Q: What does AM05 give for tetragonal Cd5STe4 in No. 82 (shear strain of +1.12% between the [001] and [110] directions)?
A: The strain energy per atom is 0.259 meV atom⁻¹ and the τ is 0.230 GPa.

Q: What does DD-RSH-CAM give for MgCdZn2O4 in Cmmm?
A: The calculated Eg is 3.50 eV.